With r²SCAN, we obtain for Ca5Zr3F22 (P21212) (remark: without LO-TO splitting) a top zone-centre optical mode of 589 1/cm.

With r²SCAN, we obtain for K2PtAs2 (Cmcm, #63) (remark: without LO-TO splitting) a top zone-centre optical mode of 290 1/cm.

With r²SCAN, we obtain for AgAlGeSe4 (I-4) (remark: without LO-TO splitting) a top zone-centre optical mode of 348 1/cm.

Calculations on CsNaLi3Cl5 (Pm, #6) with PBEsol (remark: without LO-TO splitting) yield a top zone-centre optical mode of 405 1/cm.

With r2SCAN+rVV10, we obtain for BeThN2 (I-42d) (remark: without LO-TO splitting) a top zone-centre optical mode of 622 1/cm.

With r2SCAN+rVV10, we obtain for Rb2Te2 (P-62m, #189) (remark: without LO-TO splitting) a top zone-centre optical mode of 176 1/cm.

Calculations on BaAg2MgV2O8 (P-3, #147) with r²SCAN (remark: without LO-TO splitting) yield a top zone-centre optical mode of 877 1/cm.

Calculations on ThTe2 (thorium ditelluride) (Fm-3m, #225) with HSE06 (remark: without LO-TO splitting) yield a top zone-centre optical mode of 115 1/cm.

With r²SCAN, we obtain for LaBN2 (P-6, #174) (remark: without LO-TO splitting) a top zone-centre optical mode of 1231 1/cm.

With r2SCAN+rVV10, we obtain for RbNaZnTe2 (C2/c, #15) (remark: without LO-TO splitting) a top zone-centre optical mode of 201 1/cm.

With r2SCAN+rVV10, we obtain for AlB5P6O24 (P-4, #81) (remark: without LO-TO splitting) a top zone-centre optical mode of 1272 1/cm.

Calculations on NaBaBO3 (C2/m, #12) with r2SCAN+rVV10 (remark: without LO-TO splitting) yield a top zone-centre optical mode of 1233 1/cm.

With r²SCAN, we obtain for Na3Sb(AsF6)2F6 (R-3) (remark: without LO-TO splitting) a top zone-centre optical mode of 742 1/cm.

With r2SCAN+rVV10, we obtain for Li2AgSb (F-43m, #216) (remark: without LO-TO splitting) a top zone-centre optical mode of 311 1/cm.

Calculations on Li2HgSe2 (C2/m, #12) with r2SCAN+rVV10 (remark: without LO-TO splitting) yield a top zone-centre optical mode of 382 1/cm.

With r²SCAN, we obtain for cubic cesium metatantalate (remark: without LO-TO splitting) a top zone-centre optical mode of 432 1/cm.

With r2SCAN+rVV10, we obtain for AgGeBr3 (R3c, #161) (remark: without LO-TO splitting) a top zone-centre optical mode of 200 1/cm.

With r²SCAN, we obtain for RbNaMg2F6 (Pmm2) (remark: without LO-TO splitting) a top zone-centre optical mode of 539 1/cm.

Calculations on HgAsO3 (P-31m, #162) with r2SCAN+D4 (remark: without LO-TO splitting) yield a top zone-centre optical mode of 748 1/cm.

Calculations on LaF3 (lanthanum(III) fluoride) (P63/mmc, #194) with r²SCAN (remark: without LO-TO splitting) yield a top zone-centre optical mode of 451 1/cm.

With r²SCAN, we obtain for Li3AlF6 (C2/m) (remark: without LO-TO splitting) a top zone-centre optical mode of 651 1/cm.

With r²SCAN, we obtain for RhVO4 (rhodium orthovanadate) (I41md, #109) (remark: without LO-TO splitting) a top zone-centre optical mode of 809 1/cm.

With r²SCAN, we obtain for CsNaZrO3 (I4mm, #107) (remark: without LO-TO splitting) a top zone-centre optical mode of 708 1/cm.

Calculations on ScPdAs (F-43m, #216) with r2SCAN+rVV10 (remark: without LO-TO splitting) yield a top zone-centre optical mode of 234 1/cm.